Calculations on the initial uptake of TiI4 with no inhibitor on clean Cu(111) vs. amorphous SiO2 with 4.1 OH/nm² (precursor partial pressure 10 Pa) with transition-state theory on r²SCAN+rVV10 (no better than guessing on published processes) (remark: this method missed its lab check on sticking probabilities; first steps on ideal surfaces, not a film's selectivity; one patch of a glass that a learned potential made; the slab has a lower form; this approach missed its lab check on selectivity; uptake on Cu(111) may be too high; uptake on SiO2 may be too low) yield a log10 of the relative uptake rate on Cu(111) versus SiO2 at 250 °C of 2.6, a log10 of the relative uptake rate on Cu(111) versus SiO2 at 400 °C of 3.3 and a log10 of the relative uptake rate on Cu(111) versus SiO2 at 550 °C of 3.7.